1. glassy InGaZnO₄, O atom (of a hydroxyl; neighbours Ga at 1.85 Å (which has 4 O), Ga at 2.01 Å (6 O); H at 1.006 Å; 1.01 Å from the defect) at interstitial H (charge -1; as a hydroxyl; nearest metals Ga at 2.2 Å, Ga at 2.5 Å, Ga at 2.7 Å, Zn at 2.8 Å and In at 3.0 Å): r²SCAN ΔSCF (remark: a learned potential made the glass; metals trap two of the electrons, and in HSE06 such forms are almost never as stable as charge +1; includes a lasting rearrangement of the glass; without the cell's charged background, about 0.2 eV higher per unit of positive charge) ΔBE(O 1s) relative to the O mean in the defect-free film 0.23 eV
2. ruthenium monosilicide (RuSi) (space group Pm3̄m, #221), point defect Ru_Si: RPBE + dilute-defect thermodynamics (remark: not checked against measurements) E_f,eff (low T, stoichiometric composition) 4.17 eV
3. Zn on W's site in amorphous WN, mean over sites: DFT-r2SCAN (remark: a learned potential made the glass) atoms-in-molecules (AIM) charge on Zn 0.91 e, QTAIM atomic volume of Zn 10.3 Å3, Zn magmom 0.0 μ_B, minimum interatomic distance to Zn 2.01 Å
4. unsupported 7-cation-layer Hf₀.₅Zr₀.₅O₂ (110) slab cleaved from the tetragonal P42/nmc phase, pristine surface, alternating planes of hafnium and zirconium, indexed using lattice parameters 3.6, 3.6 and 5.2 Å: one-shot HSE06 on r²SCAN+rVV10 orbitals and geometries (remark: not checked against measurements; the film left that phase as it relaxed, and what it became depends on the search; the k-mesh can miss a band edge) ionisation energy on the higher-vacuum-level side 8.23 eV, ionisation energy I measured to the lower of the slab's two vacuum levels 8.13 eV, depth of the conduction band minimum below the higher of the two surface vacuum levels 2.91 eV, electron affinity of the surface with the lower vacuum level 2.80 eV, computed band gap (counting any surface states) 5.3 eV
5. the gas-phase reaction Ni(PMe3)4 → Ni(PMe3)3 + PMe3: PBE0-D3(BJ) (remark: this method missed its lab check) bond dissociation enthalpy at 298 K 148.7 kJ/mol, entropy of reaction at 298 K and 1 bar 231 J/(mol K)
6. reaction NiCp2(g) + SiH3CH3(g) → NiSi(s) + 11/5 CpH(g) + 7/5 H2(g): RPBE//rev-vdW-DF2 (remark: this method missed its lab check, putting depositions too far uphill) electronic energy of reaction -0.91 eV, free energy of reaction, ΔG_r, at 200 °C and a partial pressure of 1 bar for each gas -1.84 eV, free energy of reaction, ΔG_r, at 300 °C and a partial pressure of 1 bar for each gas -2.02 eV, free energy of reaction, ΔG_r, at 400 °C and a partial pressure of 1 bar for each gas -2.20 eV
7. bare Co(0001), F atom (in F4S; bonded to S; F-S 1.55 Å; one of 2 alike) of reacted SF6 (split into F4S (on Co) and 2 × F (on Co)), coverage 1.19 per nm²: r²SCAN ΔSCF on r²SCAN+rVV10 geometries (remark: not checked against measurements; other products may be lower) initial-state contribution to the fluorine 1s chemical shift from fluorine bonded to sulfur in SF₆ vapour, corrected by adding the adsorbate-free substrate's work function 0.98 eV
8. vacancy-compensated Sc-doped HfO₂ (monoclinic, P21/c) with 6.25% Sc on cation sites and 1.56% vacancies on O sites, epitaxially strained to the (111) plane of the polar phase at -2% biaxial strain, in its own lowest-energy orientation, single Hf₃₀Sc₂O₆₃ SQS: r²SCAN+rVV10 (remark: not checked against measurements; the monoclinic phase is strongly distorted) mean strain-clamped static permittivity, electronic plus ionic 20.4, strain-clamped static permittivity along the film normal, long axis at ~55° and twofold axis at ~55° to the normal, normal within its acute angle 20.3, one third of the trace of the optical dielectric tensor 4.55, lowest principal static dielectric constant at constant strain 15.0, median principal value of the static relative permittivity tensor, constant strain 19.8, largest eigenvalue of the static dielectric tensor at fixed strain 26.4
9. amorphous SiO₂ with 4.1 OH groups/nm², C atom (in CH3Al; bonded to 3 H and Al) of the adsorbed product of the step O-H* + O-AlMe2* → (O)2AlMe* + CH4 (earlier: AlMe3 monomer binds at O-H and loses Me as CH4), adsorption density 0.69 nm⁻²: r²SCAN ΔSCF on r²SCAN+rVV10 geometries (remark: not checked against measurements; one small patch, and a learned potential made the glass; the surface is metastable, as it has a lower form; the product may have lower forms) C 1s core-level shift with respect to C bound to 3 H and Al in gaseous TMA 0.68 eV, initial-state shift ΔE_init(C 1s) relative to C bonded to 3 H and Al in a free AlMe3 molecule 1.11 eV, final-state (screening) part of the C 1s shift (relative to C bonded to 3 H and Al in gaseous AlMe3) -0.43 eV
10. an O vacancy near the interface of amorphous HfO2 on amorphous Al2O3, 4.1 Å into the amorphous HfO2 from interface 2, at a site bonded to 3 Hf, Fermi level at the VBM of amorphous HfO2, against O2 molecules: DFT-r2SCAN (remark: one site in one model; a lower structure may be missing; not checked against measurements) defect formation energy in charge state +2 -1.48 eV
11. amorphous In-Ga-Zn-O (In:Ga:Zn = 2:1:2), O atom (neighbours Zn at 1.97 Å (which has 4 O), In at 2.13 Å (6 O), Zn at 2.13 Å (4 O), In at 2.15 Å (5 O); 2.89 Å from the defect) at an O vacancy (charge +2; the missing O was bonded to 2 Ga and 1 Zn; nearest metals Zn at 2.1 Å, Ga at 2.3 Å, Ga at 2.8 Å, Zn at 3.1 Å and In at 3.1 Å): r²SCAN ΔSCF (remark: not checked against measurements; a learned potential made the glass; without the cell's charged background, about 0.2 eV higher per unit of positive charge) ΔBE(O 1s) relative to the O mean in the defect-free film -0.38 eV
12. AlN with an amorphous structure, reaction Al-N + NH3 → Al-NH2 + H-N of one molecule with one Al-N bond, one reaction site selected for a low transition state, bond length 1.86 Å, 4 N on the attacked Al, 4 Al on the leaving N, angles to that bond at N of 86°, 107° and 162°: PBE0-D3(BJ) on r²SCAN+rVV10 geometries (remark: not checked against measurements; a learned potential made the glass; other bonds change too; the search is unsure in glasses with a metal) energy of the pre-reaction complex relative to the gas-phase molecule and the bare glass -0.33 eV
13. a-SiBCN (8 at.% H, Si₂₈B₂₄N₅₄C₈H₁₀ supercell), reaction B-N + HF → B-F + H-N of one molecule with one B-N bond, at one 1.45 Å bond picked for a low transition state and for a low product, with the attacked B bonded to 3 N, and the leaving N to 1 H and 2 B at angles of 104° and 118° to the bond: PBE0-D3(BJ) on r²SCAN+rVV10 geometries (remark: the glass is a bond-switching model; this glass's gap and easiest reactions may be those of defects) computed E_g(Γ) before the molecule arrives 4.09 eV, computed band gap E_g of the simulation cell (Γ point, pre-reactive complex) 4.10 eV
14. rock salt ZnO, stress-free: r²SCAN+rVV10 a-axis lattice constant 4.254 Å
15. single Zn atom on freestanding 1H-WS₂ monolayer with an S divacancy formed by removing the top and bottom S atoms of one column, at the highest point of the minimum-energy path through the sheet: r²SCAN+rVV10 normal distance to the central plane of the 2D layer 0.00 Å, atoms-in-molecules (AIM) charge on Zn -0.01 e, Hirshfeld atomic spin moment, Zn 0.00 μ_B, total magnetic moment 0 μ_B, d_min(Zn–W) 2.37 Å, E_def of the sheet 5.54 eV
16. model of the nitrided SiO₂–4H-SiC(112̄0) interface, Si atom (bonded to 4 O at 1.62 to 1.63 Å; 5.8 Å into the amorphous SiO2 from the interface) in a stack: HSE06 ΔSCF (remark: atoms' shifts narrowly missed their lab check; one small model of the interface; the frozen core made Si's shifts 12% too large in test molecules; includes this model's interface dipole) Si 2p CLS vs. mean BE inside 4H-SiC 3.02 eV
17. pristine TiN (100) facet, surface Ti atom (bonded to 5 N, and to O of the adsorbate; 0.1 Å below the adsorbate-free surface's top heavy atom; one of 2 alike) beside intact adsorbed hexafluoroacetylacetone (enol), adsorption density 0.86 nm⁻²: r²SCAN on r²SCAN+rVV10 geometries (remark: at best metastable, as a reacted form is lower) Bader effective charge of titanium in the ground state 1.90 e, Ti Bader charge (core-hole state, incl. hole charge) 1.53 e, range (max − min) of Ti 2p3/2 shifts over like atoms in the initial-state approximation 0.30 eV
18. Si₀.₅Ge₀.₅(100)(2×1) surface with one hydrogen atom bonded to each end of every dimer, Ga atom (in C2H6Ga; bonded to 2 C, and to Ge of the surface) of reacted GaMe3 (split into C2H6Ga (on Ge) and CH3 (on Si)), adsorption density 0.82 nm⁻²: r²SCAN+rVV10 (remark: one random arrangement of the alloy; other products may be lower) Ga-C bond distance 1.96 Å, distance from adsorbate Ga to the bonded surface Ge atom 2.44 Å, vertical offset Δz from the highest non-H atom of the pre-adsorption surface 2.5 Å
19. gas-phase dissociation MoCpH(CO)3⁺ → MoH(CO)3⁺ + Cp: ωB97M-V//ωB97X-D3(BJ) (remark: not checked against measurements) E_diss at 0 K 4.70 eV
20. interstitial O in a non-crystalline In-Ga-Zn mixed oxide (In:Ga:Zn = 4:2:3 by moles of metal), at a site where it rests at charge 0 as a peroxide ion, with O bonded to Ga at 1.96 Å, Zn at 2.07 Å, and O bonded to Zn at 2.19 Å, In at 2.29 Å, In at 2.37 Å, Fermi level at the conduction band minimum, against ½O2: DFT-r2SCAN (remark: a learned potential made the glass; not checked against measurements, and a related check on crystals missed; one site in one model) formation energy in charge state 0 0.64 eV, formation energy in charge state -2 -0.08 eV
21. gas-phase reaction Al(CH3CH(CH3)O)(CH3)2 + Si(OOH)(OSiH3)3 → Al(OOSi(OSiH3)3)(CH3CH(CH3)O)(CH3) + CH4, second reactant: a molecular model of a hydroperoxide; surface modeled: silica: transition-state theory with Eckart tunneling on ωB97M-V//ωB97X-D3(BJ) (remark: not checked against measurements; another of the model's groups binds in the highest saddle, which may lie too low; overstated, as the saddle lies below the reactants) log10 of the per-collision reaction probability at 100 °C in the high-pressure limit -6.7, log10 of the per-collision reaction probability at 200 °C in the high-pressure limit -7.4, log10 of the per-collision reaction probability at 300 °C in the high-pressure limit -7.7, log10 of the per-collision reaction probability at 400 °C in the high-pressure limit -8.0
22. monoclinic hafnium(IV) oxide (space group P2₁/c, #14), point defect Nᵢ, charge 0, spin 1/2, about C1 symmetry, nucleus: Hf with 7 O at 2.09 to 2.29 Å and 1 N at 2.19 Å, 2.19 Å from the atom with the most spin: DFT-HSE06 N↑ − N↓ in the atom's Voronoi cell -0.003 electrons, atomic d spin population ρ_d (PAW sphere) -0.005 electrons
23. single Ca impurity in organosilicate low-k glass (SiCOH) with one methyl group for each three Si, charge state +2, E_F at midgap, averaged over the lowest-energy site of each cell: r²SCAN+rVV10 on r²SCAN geometries (remark: not checked against measurements; the glass is a bond-switching model) formation energy in the Ca-rich limit (bulk Ca reference) -1.58 eV, solution energy (atomic Ca reference) -3.82 eV
24. Si(100)-(2×1), with one H on each dimer atom, etch step (*Si)2(*SiH)SiF + HF(g) → (*Si)2SiF2 + *SiH2 (HF breaking the Si-Si dimer bond; doped with P; P in place of a subsurface Si, two bonds from the site), 1.18 nm² cell: rev-vdW-DF2//r²SCAN+rVV10 (remark: r2SCAN+rVV10 missed its lab check on barriers; a state is metallic, and so sensitive to the k-mesh; for very heavy doping, and the dopant's effect is uncertain by about 0.1 eV) forward barrier from the adsorbed state 1.41 eV, saddle-point energy relative to the separated-reactant asymptote 1.06 eV, ΔE‡_rev 2.31 eV